Q: What does LAK on r²SCAN geometries give for an O atom (bonded to 2 Ga and 2 Zn; to 2 Ga and 1 Zn without the defect; 3.68 Å from the defect) at interstitial H (charge +1; as a hydroxyl; nearest metals Ga at 2.4 Å, Ga at 2.5 Å, Zn at 2.8 Å, Zn at 2.9 Å and Zn at 3.3 Å) in Ga-Zn-O in the amorphous phase (Ga:Zn at. ratio 2:1) (remark: such values missed their lab check; a learned potential made the glass; includes a lasting rearrangement of the glass)?
A: The quadrupole coupling C_Q of ¹⁷O is 3.28 MHz.